First-principles data

Compound  Space group  Functional  Modulus of rigidity [GPa]  Young's modulus of elasticity [GPa]
monoclinic CuCd2GaS4  #8  r2SCAN  16  44
hexagonal Th2PbC  #194  r2SCAN  35  93
zircon-type terbium arsenate  -  r2SCAN  59  156
orthorhombic La2GeSi2  #63  r2SCAN  39  100
tetragonal NbVO5  #85  r²SCAN+U+rVV10  51  114
rhombohedral Pt3Au2  #166  r2SCAN  43  121
orthorhombic Hf2O  #58  r2SCAN  119  293
orthorhombic BaCaSn  #62  r²SCAN+rVV10  20  50
cubic Lu3Ni6Al2  #229  r2SCAN  67  168
monoclinic SrAlTaO5  #15  r2SCAN  64  164
SrAl2O4  P63  r2SCAN  46  118
GeP2S6  R3  r²SCAN+rVV10  19  47
HoMn2Si2  I4/mmm  r2SCAN  90  221
tetragonal ThPt3B  #99  r2SCAN  70  188
orthorhombic silver sulfide  #63  r²SCAN+rVV10  10  29
hexagonal MgNi3Si2  #194  r2SCAN  73  186
monoclinic aluminum chloride  #12  r²SCAN+rVV10  14  36
triclinic Ca4OsN4  #2  r2SCAN  52  132
tetragonal CoIr3  #139  PBEsol  209  518
Ba3CdNb2O9  P-3m1  r2SCAN  71  182
monoclinic BaZr(AsO4)2  #12  r²SCAN+rVV10  34  83
tetragonal W2AlSi3  #99  r2SCAN  159  384
trigonal SrHfTeO6  #149  r2SCAN  46  119
tetragonal Ag2BeGeSe4  #82  r²SCAN+rVV10  15  42